Compound  Symmetry  Method  Remark  Result
tetragonal CaGeN  P4/nmm  DFT (PBEsol)  without LO-TO splitting  top optical phonon 732 cm⁻¹
orthorhombic Al2Ga2PAsSb2  Amm2  DFT-LDA  -  energy of formation -0.23 eV per atom